formula & system & theory & remark & polar displacement in the film's middle as a share of the bulk's (along the bulk's direction) [%] & polar displacement of the cations relative to the anions in the film's middle (out-of-plane magnitude) [Å] \\
\hline
Pca2_1 Hf$_{0.5}$Zr$_{0.5}$O$_2$ (010) slab in vacuum (6 cation layers) & polar axis: c, cation order: alternating Hf/Zr planes, biaxial strain: -3%, adsorbates: none & r2SCAN+rVV10 & not checked against measurements; it may have no barrier to the lower form; only metastable & 80 & 0.004 \\